Calculated properties

Si3H8* → SiH3SiH2* + SiH3* on Si-terminated TaSi2(10-12) with 7.9 CH3 nm⁻² preadsorbed (supercell area of 1.53 nm²) was studied in rev-vdW-DF2 (remark: the layer has a lower arrangement that the search missed; the surface itself rearranges; counts from the reactant's rearranged layer; the top may be too high, as its layer is in a higher form than the reactant's; further bonds break past the saddle), where its length of the breaking Si-Si bond at the TS equals 2.66 angstrom, its magnitude of the imaginary vibrational wavenumber at the saddle point, slab kept rigid equals 115 1/cm, its net Bader charge of the adsorbate at the transition state equals -0.59 e and its zero-point energy correction to the forward activation energy equals -0.04 eV.
Within rev-vdW-DF2, the reaction SiH2SiH2* → 2 SiH2* on Ni-terminated δ-Ni2Si(100) (axes b < a < c) precovered with 2.9 PF3 per nm² (1.05 nm² cell) (remark: the layer rearranges into a higher form than its reference, and a lower one may exist; an earlier saddle may be higher) is found to have a length of the breaking Si-Si bond at the TS of 4.38 angstrom, a magnitude of the imaginary vibrational wavenumber at the saddle point, slab kept rigid of 61 1/cm, a net Bader charge of the adsorbate at the transition state of 0.59 e and a zero-point energy correction to the forward activation energy of -0.01 eV.
Within rev-vdW-DF2, the reaction Si2H6* → 2 SiH3* on Co/Si-terminated CoSi(100) precovered with 1.9 (EtCp) per nm² (supercell area of 1.56 nm²) (remark: the barrier may be too high, as the path starts above the reactants' lowest state; a lower path, on which other bonds change too, may exist) is found to have a length of the breaking Si-Si bond at the TS of 3.33 angstrom, a magnitude of the imaginary vibrational wavenumber at the saddle point, slab kept rigid of 202 1/cm, a net Bader charge of the adsorbate at the transition state of 0.03 e and a zero-point energy correction to the forward activation energy of 0.01 eV.